Ga<sub>4</sub>GeS<sub>7</sub> (Pc); r2SCAN meta-GGA; electron effective mass m*: 0.43 m0
RbMnCrSe3 (P21/m); r2SCAN+rVV10; electron effective mass m*: 7.30 m0
SrCa7Mn6Cr2O23 (P1); r2SCAN+U; electron effective mass m*: 1.40 m0
CsK<sub>2</sub>O<sub>8</sub>P<sub>2</sub>Sc (P-3m1); r2SCAN meta-GGA; electron effective mass m*: 1.70 m0
Tl2NiTiO6 (C2/m); r2SCAN+U; electron effective mass m*: 0.36 m0
Li<sub>2</sub>PaSe<sub>4</sub>Tl<sub>2</sub> (C2/m); r2SCAN+rVV10; electron effective mass m*: 5.30 m0
C8H5Cl2NO2S4 (P-1); r2SCAN+rVV10; electron effective mass m*: 8.60 m0
HKSe<sub>3</sub> (P-1); r2SCAN+rVV10; electron effective mass m*: 0.42 m0
B<sub>9</sub>Ba<sub>3</sub>InO<sub>18</sub> (P6<sub>3</sub>/m); r2SCAN meta-GGA; electron effective mass m*: 0.66 m0
SrAu2GeSe4 (I222); r2SCAN+rVV10; electron effective mass m*: 0.47 m0
RbK3Cl4 (Pm-3m); r2SCAN+rVV10; electron effective mass m*: 0.45 m0
C<sub>8</sub>H<sub>7</sub>BrO<sub>2</sub>Ru (P-1); r2SCAN+rVV10; electron effective mass m*: 3.30 m0
Ag<sub>2</sub>GeHgS<sub>3</sub>Te (Cm); r2SCAN+rVV10; electron effective mass m*: 0.12 m0
BaBr₅LiRb₂ (Cmc2₁); r2SCAN+rVV10; electron effective mass m*: 0.95 m0
GaPCl (R-3m); r2SCAN+rVV10; electron effective mass m*: 0.24 m0
H<sub>2</sub>Na<sub>2</sub>O<sub>7</sub>P<sub>2</sub> (Fddd); r2SCAN meta-GGA; electron effective mass m*: 0.54 m0